Hf<sub>4</sub>WSe<sub>6</sub>Te<sub>4</sub> (P3m1)
functional: rev-vdW-DF2
theoretical energy band gap: 0.00 eV

Ag<sub>4</sub>Ga (I-42m)
functional: r2SCAN
V/N: 18.6 Å3/atom

ZrNbSe<sub>2</sub>Te<sub>2</sub> (P3m1)
functional: BEEF-vdW
heat of formation: -0.82 eV atom⁻¹

NaCl<sub>3</sub> (sodium trichloride) (R-3m)
functional: vdW-DF-cx
conduction-band effective mass: 0.71 m0